First-principles data

Compound & Space group & Case & Functional & Remark & Energy relative to the R-3c phase [meV per atom] \\
\hline
Sc2O3 & R-3 & - & rigid-ion Morse (force field) & - & 97.79 \\
CSe2 & Pa-3 & - & HSE06 & doubtful: it includes the strain energy of another functional's geometry & 1056 \\
CO2 & P42/mnm & started as P41212 & rev-vdW-DF2 & - & -1.74 \\
N & P42/mnm & - & rev-vdW-DF2 & - & -1.91 \\
BiNiO3 & Imma & - & r²SCAN & doubtful & -46.44 \\